Computed values

AgNiSr3 (110) (C2/m, no. 12), 12.0 Å film by r2SCAN => WF 2.6 eV
Bi4Sb2SeTe8, Ge substituting for Sb in a sheet, 1 in 4 by HSE06 => WF 5.4 eV
ordered MgZr0.5Ti0.5 (110) (P4mm, no. 99), 4.2 Å film by PBEsol => WF 3.5 eV
BaMgAg, (001) film, about 9 Å thick (on the ordered crystal's own axes), with Ca for the outermost Ba by PBEsol => WF 2.9 eV
RhTa (100) (Pmma, no. 51), 13.6 Å film by HSE06 => WF 4.5 eV
AlCu3Ag4 (11-20) (R3m, no. 160), 5.6 Å film by HSE06 => WF 4.1 eV
Heusler Ni2MgSb (110), 10.8 Å film by r2SCAN+rVV10 => WF 4.1 eV
MoPd3 (I4/mmm), (100) surface, 5.7 Å film by vdW-DF3-opt2 => WF 5.0 eV